Calculated properties

Q: What does r2SCAN meta-GGA give for Hf15RuO32 in P1 (no spin)?
A: The density is 9.94 g/cm³ and the cohesive energy is 7.61 eV/atom.

Task: estimate the r2SCAN+rVV10 result for Al2 In4 S9 in Cmc2_1.
Answer: density 3.90 g/cm³, energy above competing phases 7 meV/atom and cohesive energy 3.98 eV/atom

Task: estimate the r2SCAN meta-GGA result for Cu1 Ga3 Ge6 Lu6 Ni2 Y6 in Pm.
Answer: density 7.59 g/cm³, energy above competing phases 70 meV/atom, cohesive energy 4.75 eV/atom and states at Fermi level 0.47 per eV per atom

Q: What does r2SCAN meta-GGA give for Ba3 N28 Si16 Y2 Zr2 in Pm?
A: The density is 4.43 g/cm³, the energy above competing phases is 37 meV/atom and the cohesive energy is 6.01 eV/atom.

Q: What does r2SCAN meta-GGA give for Co1 Se2 in Pbcn?
A: The density is 6.92 g/cm³, the energy above competing phases is 59 meV/atom, the cohesive energy is 3.54 eV/atom and the states at Fermi level is 0.31 per eV per atom.
In the lab, Co1 Se2 (Pa-3) shows a density of 7.1618 g/cm³ (300 K).

Q: What does r2SCAN meta-GGA give for S18 Sc17 Se18 Sn1 in P-1?
A: The density is 4.09 g/cm³, the energy above competing phases is 84 meV/atom and the cohesive energy is 4.77 eV/atom.

Q: What does r2SCAN meta-GGA give for Ag2 Hf1 Mg1 O4 in C2/c?
A: The density is 7.41 g/cm³, the energy above competing phases is 0 meV/atom and the cohesive energy is 5.37 eV/atom.

Q: What does r2SCAN meta-GGA give for Hf27 Li9 N32 in R-3m?
A: The density is 11.79 g/cm³, the energy above competing phases is 13 meV/atom, the cohesive energy is 6.73 eV/atom and the states at Fermi level is 0.13 per eV per atom.

Q: What does r2SCAN meta-GGA give for GaAl5O9 in Cc?
A: The density is 4.44 g/cm³, the energy above competing phases is 10 meV/atom and the cohesive energy is 6.19 eV/atom.

Q: What does r2SCAN+U give for Ag3 O4 V1 in P-43n?
A: The density is 6.41 g/cm³ and the energy above competing phases is 32 meV/atom.

Task: estimate the r2SCAN meta-GGA result for C7 Ta8 in Fm-3m.
Answer: density 14.53 g/cm³, cohesive energy 8.43 eV/atom and states at Fermi level 0.339 per eV per atom

Task: estimate the r2SCAN meta-GGA result for Zr4Ta4N11 in P-1.
Answer: density 7.89 g/cm³, energy above competing phases 129 meV/atom, cohesive energy 7.05 eV/atom and states at Fermi level 0.15 per eV per atom

Task: estimate the r2SCAN+rVV10 result for Ca1 O4 U1 in R-3m.
Answer: density 7.52 g/cm³ and cohesive energy 6.79 eV/atom
When it is measured, the density is 7.45 g/cm³.

Q: What does r2SCANh give for Bi1 Cu15 Ge7 Mg1 S32 Zn8 in P-4?
A: The density is 4.42 g/cm³ and the energy above competing phases is 26 meV/atom.

Task: estimate the r2SCAN meta-GGA result for Pt5 Rh1 Si2 in P2_1/m (treated as non-magnetic).
Answer: density 16.16 g/cm³, cohesive energy 5.93 eV/atom and states at Fermi level 0.472 per eV per atom

Q: What does r2SCAN+rVV10 give for Al1 Cu1 N4 Si2 in I-4?
A: The density is 4.31 g/cm³, the energy above competing phases is 77 meV/atom and the cohesive energy is 5.71 eV/atom.

Q: What does r2SCAN meta-GGA give for N3 Rb1 Zr2 in P-3m1?
A: The density is 5.78 g/cm³, the energy above competing phases is -77 meV/atom and the cohesive energy is 5.91 eV/atom.

Q: What does r2SCAN meta-GGA give for SnGeO4 in P2/c?
A: The density is 6.77 g/cm³, the energy above competing phases is 35 meV/atom and the cohesive energy is 4.89 eV/atom.

Q: What does r2SCAN+rVV10 give for zinc-blende HgTe?
A: The density is 7.84 g/cm³, the cohesive energy is 1.78 eV/atom and the states at Fermi level is 0.005 per eV per atom.
In the lab, HgTe (F-43m) shows a density of 8.079 g/cm³ (single crystal, 290 K) and a cohesive energy of 1.6 eV per atom (298 K).

Q: What does r2SCAN meta-GGA give for NaTh2S3 in C2/m?
A: The density is 6.96 g/cm³, the cohesive energy is 5.57 eV/atom and the states at Fermi level is 0.338 per eV per atom.

Task: estimate the r2SCAN meta-GGA result for TiSi2O6 in C2.
Answer: density 2.58 g/cm³, energy above competing phases 53 meV/atom and cohesive energy 6.52 eV/atom

Q: What does r2SCAN+U give for Mn5 O8 in P4_332?
A: The density is 4.63 g/cm³ and the energy above competing phases is 45 meV/atom.
When Mn5 O8 (monoclinic, C2/m) is measured, the density is 4.85 g/cm³ (293 K).

Task: estimate the r2SCAN meta-GGA result for Ag7 Au1 O8 Si2 in P1.
Answer: density 7.16 g/cm³, energy above competing phases 22 meV/atom and cohesive energy 4.16 eV/atom

Q: What does r2SCAN meta-GGA give for Hf2ReIr in Amm2?
A: The density is 17.02 g/cm³, the energy above competing phases is 442 meV/atom, the cohesive energy is 7.21 eV/atom and the states at Fermi level is 0.85 per eV per atom.

Task: estimate the r2SCAN+rVV10 result for KNa2Sb in Fm-3m.
Answer: density 3.05 g/cm³, energy above competing phases -18 meV/atom and cohesive energy 2.08 eV/atom

Q: What does r2SCAN meta-GGA give for Ge2 S3 Te1 in I-4?
A: The density is 3.76 g/cm³, the energy above competing phases is 35 meV/atom and the cohesive energy is 3.43 eV/atom.

Q: What does r2SCAN meta-GGA give for C4 Cu4 Ni1 in P-3m1?
A: The density is 6.05 g/cm³, the energy above competing phases is 120 meV/atom, the cohesive energy is 5.51 eV/atom and the states at Fermi level is 0.23 per eV per atom.

Q: What does r2SCAN meta-GGA give for Hg1 Se3 Si1 in Pnma?
A: The density is 5.46 g/cm³, the energy above competing phases is 38 meV/atom and the cohesive energy is 2.93 eV/atom.

Q: What does r2SCAN+D4 give for CdF2·2H2O in I-4m2?
A: The density is 3.75 g/cm³ and the energy above competing phases is 26 meV/atom.

Q: What does r2SCAN meta-GGA give for Hf7 N9 Ta2 in Fm-3m?
A: The density is 14.12 g/cm³, the energy above competing phases is 107 meV/atom, the cohesive energy is 7.48 eV/atom and the states at Fermi level is 0.32 per eV per atom.

Task: estimate the r2SCAN meta-GGA result for Ti4GaPb2C2 in P63/mmc.
Answer: density 7.54 g/cm³, cohesive energy 5.31 eV/atom and states at Fermi level 0.486 per eV per atom

Q: What does r2SCAN meta-GGA give for Pt1 Zn3 in I4/mmm?
A: The density is 11.64 g/cm³, the energy above competing phases is 32 meV/atom, the cohesive energy is 2.93 eV/atom and the states at Fermi level is 0.26 per eV per atom.